One impact of a neutral 15 eV Ar atom on clean Ge(100)-p(2×2) with buckled dimers (normal incidence, aimed at a point 0.1 Å from the middle of the widest gap between the top atoms, trajectory passing 1.88 Å from a Ge atom 1.6 Å below the top and 0.26 Å from a Ge atom 3.0 Å below the top, slab at 0 K, depth measured down from the host's highest atom, negative above it) was studied in r2SCAN molecular dynamics (remark: one trajectory, not a mean), where its gain in potential energy (at 49.8 fs) equals 10.81 eV, its gain in potential energy (at 67.3 fs) equals 7.01 eV, its gain in potential energy (at 106.3 fs) equals 6.28 eV, its gain in potential energy (at 124.3 fs) equals 7.26 eV, its gain in potential energy (at 142.3 fs) equals 8.40 eV and its gain in potential energy (at 178.3 fs) equals 9.83 eV. Within r2SCAN molecular dynamics, the recoil ejection of F from the surface of α-cristobalite SiO2(101) (4.9 single Si–OH per nm²) modified with HF at 4.9 nm⁻² (kick along the outward normal to the F atom, which has no covalent bonds to the surface and lies 1.97 Å below the highest atom, 1.63 nm² cell at 0 K, one trajectory after a recoil of 3.608 eV) (remark: may be off, as the trajectory didn't conserve energy well) is found to have a gain in potential energy (at 98.86 fs) of 1.97 eV, a gain in potential energy (at 115.78 fs) of 1.55 eV, a gain in potential energy (at 133.27 fs) of 1.89 eV, a gain in potential energy (at 151.78 fs) of 2.13 eV and a gain in potential energy (at 172.07 fs) of 2.43 eV. Within r2SCAN molecular dynamics, the recoil ejection of WH from the surface of initially clean W(110) with 28.3 H atoms added per nm² (collective outward surface-normal recoil of 11.28 eV on WH, 10 W-W and 4 W-H substrate bonds, W 1.73 Å below the highest atom, 0.85 nm² cell, 0 K, one trajectory) is found to have a gain in potential energy (at 16.19 fs) of 1.12 eV, a gain in potential energy (at 31.8 fs) of 2.60 eV, a gain in potential energy (at 50.73 fs) of 4.43 eV, a gain in potential energy (at 71.3 fs) of 5.50 eV, a gain in potential energy (at 96.99 fs) of 6.58 eV and a gain in potential energy (at 130.39 fs) of 8.01 eV. Within r2SCAN molecular dynamics, the recoil ejection of SiCl2 from the surface of pristine Si(100) in the p(2×2) buckled-dimer reconstruction after an uptake of 8.5 Cl atoms nm⁻² (T = 0 K, supercell area 1.18 nm², one trajectory following a 6.226 eV outward normal recoil of the whole SiCl2 species, with its Si atom 3.57 Å deeper than the topmost atom and 2 Si–Si bonds to the surface) is found to have a gain in potential energy (at 15.65 fs) of 0.84 eV, a gain in potential energy (at 32.38 fs) of 2.08 eV, a gain in potential energy (at 56.02 fs) of 3.68 eV, a gain in potential energy (at 91.79 fs) of 5.17 eV, a gain in potential energy (at 203.08 fs) of 4.80 eV and a gain in potential energy (at 310.4 fs) of 4.70 eV. Within r2SCAN molecular dynamics, the recoil ejection of MoO from the surface of ML MoS2:O (O in place of S, 8.6 per nm²) (Mo at z_top − 1.63 Å (z_top = highest atom), MoO kicked as one unit along the outward normal with its shared ligands, bonded to the surface via 3 Mo-S, 2 Mo-O and 2 O-Mo, A = 1.40 nm², T = 0 K, 18.8 eV recoil, single trajectory) is found to have a gain in potential energy (at 9.37 fs) of 2.75 eV, a gain in potential energy (at 19.89 fs) of 5.23 eV, a gain in potential energy (at 30.86 fs) of 6.06 eV, a gain in potential energy (at 42.6 fs) of 6.65 eV, a gain in potential energy (at 55.1 fs) of 8.54 eV and a gain in potential energy (at 68.93 fs) of 10.25 eV. One impact of a neutral 25 eV Cl atom on clean monoclinic HfO2(-111) surface (θi = 0°, aimed at a spot 0.1 Å from the highest-lying Hf atom, trajectory line 1.69 Å from O lying at the top and 0.10 Å from Hf lying 0.9 Å below the top, T = 0 K, depth counted down from the host's highest atom, negative above it) was studied in r2SCAN molecular dynamics (remark: the total energy wasn't well conserved; one trajectory, not a mean), where its gain in potential energy (at 515.3 fs) equals 4.56 eV. Within r2SCAN molecular dynamics, one impact of a neutral 15 eV Ar atom on clean TiN(100) surface (incidence angle 0° from the normal, aimed 0.1 Å from the highest Ti, line passing an Ti (depth 0.2 Å) at 0.10 Å and an N (depth 2.2 Å) at 0.10 Å, 0 K, depths below the host's topmost atom, negative if above) (remark: one trajectory, not a mean) is found to have a gain in potential energy (at 194.4 fs) of 6.34 eV. Within r2SCAN molecular dynamics, the recoil ejection of AsH from the surface of (110) surface of GaAs with one OH bonded to each surface Ga and one H bonded to each surface As (1.35 nm² cell, 0 K, one simulation of a 8.669 eV kick along the outward normal to the whole AsH unit, which is anchored by 3 As-Ga bonds and whose As sits 2.08 Å below the top atom) is found to have a gain in potential energy (at 120.49 fs) of 6.26 eV, a gain in potential energy (at 151.02 fs) of 6.54 eV and a gain in potential energy (at 182.52 fs) of 6.18 eV.